Simulation summary

Within a mean-field microkinetic model on RPBE//rev-vdW-DF2 (worse than guessing on published processes), the Ir(acac)(CO)$_2$/NH$_3$ thermal ALD process for Ir on Ir(211) (doses: 10 Pa for 2 s then 100 Pa for 10 s, with 5 s purges, acac: acetylacetonate) (remark: this model missed its lab check; every site acts as a step edge in the model; the precursor already loosens a ligand as it lands; the model has no sink for the precursor's carbon, so any that stays limits growth; self-limited growth, with solid C favoured) is found to have a net Ir growth per cycle (300 °C) of 2.5 atoms/nm².